First-principles data

r2SCAN meta-GGA gives Cl on O's site in amorphous InGaZnO4 of low density (5.24 g/cm³) (at an O site originally bonded to Ga at 1.86 Å, Ga at 1.90 Å, Zn at 2.03 Å, Zn at 2.27 Å) (remark: a learned potential made the glass; not checked against measurements; one site in one model) an energy change on filling the oxygen vacancy from ½Cl₂ (charge 0 before and +1 after, Fermi level at the conduction band edge, negative if favourable) of -2.41 eV and an energy change on filling the oxygen vacancy from ½Cl₂ (charge +2 before and +1 after, Fermi level at the conduction band edge, negative if favourable) of -1.73 eV.